Calculated properties

Compound & Space group & Case & Theory & Interstitial nickel binding energy [eV] & Change in cell volume induced by one extra nickel atom [Å^3] & Change in total magnetic moment of the cell on adding one Ni atom [μ_B] \\
\hline
GaNi$_9$B$_8$ & Cmcm & Ni interstitial ($\mathrm{Ni_{i}}$) & r2SCAN meta-GGA & -1.77 & 12.4 & 0.00 \\
YSc3O6 & Ia-3 & interstitial Ni & r2SCAN meta-GGA & -3.41 & 7.8 & 0.00 \\